First-principles data

## 4H-CSi [No. 186], Cu substituting for C, polytype 4H, site C(k), defect charge +3, Cu off-site after relaxation, scattering by free carriers excluded, direction-averaged
r2SCAN + T-matrix and Boltzmann transport results
remark: this method missed its lab check on dopants that give free carriers; the defect's scattering is probably a little low; may not be converged in the phonon mesh
defect concentration n_d that lowers κ_L by 10% at 300 K: 1.9e+18 cm^-3
defect concentration n_d that lowers κ_L by 50% at 300 K: 3.9e+19 cm^-3